{"formula": "gaseous OEt", "case": "name: ethoxyl radical", "xc": "binary-encounter-Bethe (BEB) theory on Hartree-Fock orbitals with an ωB97M-V threshold", "remark": "not checked against measurements; a structure keeps a stray imaginary mode", "electron energy at the peak of the ionization cross section [eV]": 85}
{"formula": "tetragonal-phase (P4mm) BaTiO3(001) with SrO-terminated SrRuO3(001) top and bottom contacts shorted together", "case": "ferroelectric thickness 13 cation layers, TiO2 terminal planes, cubic perovskite SrRuO3 contacts strained to match the film, ideally abrupt interfaces, one domain", "xc": "TASK on r2SCAN+rVV10 geometries", "remark": "the same calculation in r2SCAN+rVV10 missed its lab check; includes any change in the interface's bonding", "change in the electron barrier on polarization switching (pointing away from the electrode minus toward it) [eV]": 0.61}
{"formula": "the gas-phase dissociative ionization e⁻ + TaF5(PMe3) → TaF4(PMe3)⁺ + F + 2 e⁻", "xc": "B2GP-PLYP-D3(BJ)//ωB97X-D3(BJ)", "remark": "not checked against measurements", "thermochemical threshold energy at 0 K [eV]": 12.24}
{"formula": "reconstructed clean β-Ga2O3(010) surface after replacement of 5.1 O atoms per nm² with 2 Cl each", "case": "surface area of 1.37 nm² per cell", "xc": "r2SCAN+rVV10", "remark": "a rebuilt layer, which a real surface needn't reach", "number of broken back bonds in the cell": 4}
{"formula": "CoSi2(111) (bare, Si-Co-Si termination)", "case": "Cl atom (bonded to Si of the surface; one of 2 alike) of reacted WCl5 (split into Cl2W (on Co and Si), 2 × Cl (on Si) and Cl (on Co and Si)), adsorption density 0.91 nm⁻²", "xc": "r2SCAN+rVV10", "remark": "other products may be lower", "bond length Cl-Si (to the surface) [Å]": 2.08, "height above the adsorbate-free surface's top heavy atom [Å]": 2.0}
{"formula": "gaseous Ir(PF3)", "case": "name: (trifluorophosphine)iridium", "xc": "B2GP-PLYP-D3(BJ)//ωB97X-D3(BJ)", "remark": "not checked against measurements; includes a large, rough spin-orbit shift; a ground state's spin is unsure", "adiabatic electron affinity [eV]": 1.44, "anion vertical detachment energy [eV]": 1.65}
{"formula": "Mo(110) slab with a p(2×1) array of O adatoms in threefold-coordinated hollows (½ monolayer)", "case": "Cl atom (in Cl3Hf; bonded to Hf, and to Mo of the surface) of reacted HfCl4 (split into Cl3Hf (on Mo and O) and Cl (on Mo)), adsorption density 0.89 nm⁻²", "xc": "RPBE ΔSCF on r2SCAN+rVV10 geometries", "remark": "not checked against measurements; other products may be lower", "core-level Cl 2p3/2 binding-energy shift (relative to Cl bonded to Hf in gaseous HfCl4, after adding the adsorbate-free surface's work function) [eV]": -2.06}
{"formula": "gaseous tris(acetylacetonato)rhodium (Rh(acac)3)", "case": "C atom (bonded to H and 2 C; one of 3 alike), isolated molecule", "xc": "r2SCAN ΔSCF on r2SCAN+rVV10 geometries", "remark": "its lab check passed, but lacked some of these elements", "core-level C 1s binding energy (from the vacuum level, calibrated to one measured line) [eV]": 289.22, "core-level C 1s binding-energy shift (relative to C bonded to 4 H in gaseous CH4) [eV]": -1.62, "initial-state part of the C 1s shift (relative to C bonded to 4 H in gaseous CH4) [eV]": 0.09, "final-state (screening) part of the C 1s shift (relative to C bonded to 4 H in gaseous CH4) [eV]": -1.71}